{"compound": "Al2Fe2Y", "space_group": "I4/mmm", "system": "spins alternating (110) planes", "method": "PBEsol", "mean atomic volume [Å³/atom]": 16}
{"compound": "La2O2Cl5", "space_group": "Cmmm", "method": "r²SCAN+SOC", "density of states within about 0.2 eV of the Fermi energy [states/eV per atom]": 0.239}
{"compound": "BaLiBiTe3", "space_group": "P21/m", "method": "r²SCAN", "mean atomic volume [Å³/atom]": 35}
{"compound": "calcium monosulfide", "space_group": "P63/mmc", "measured": "CaS (cubic, Fm-3m): density 2.6 g/cm³", "method": "HSE06", "mass per unit volume [g/cm^3]": 2.119, "mean nearest-neighbor separation [Å]": 2.777, "a [Å]": 4.809, "unit-cell parameter c [Å]": 5.645, "mean distance d_avg of the 4 nearest atoms from the Ca site [Å]": 2.788}
{"compound": "Ni8Si", "space_group": "I4/mmm", "method": "MACE-MPA-0 (machine-learned potential)", "formation energy from the elements [eV atom⁻¹]": -0.2}
{"compound": "titanium digermanide", "space_group": "I4/mmm", "method": "r²SCAN", "remark": "doubtful: the cell is unstable against strain in DFT", "elastic tensor component C11 [GPa]": 98.62, "elastic tensor component C12 [GPa]": 146.7, "elastic tensor component C13 [GPa]": 85.68, "elastic tensor component C33 [GPa]": 212.4, "elastic tensor component C44 [GPa]": 95.75}
{"compound": "NiPtZr2Si4", "space_group": "Cmc21", "system": "Cmc21 order with 100% unlike pairs", "method": "revTPSS", "remark": "doubtful: it includes the strain energy of another functional's geometry", "E − E(Pm ordering) [meV/atom]": -6.338}
{"compound": "Ni2CuIn4", "space_group": "R-3m", "system": "on the lattice of Ni2AuIn4", "method": "HSE06", "theoretical band gap [eV]": 0.0}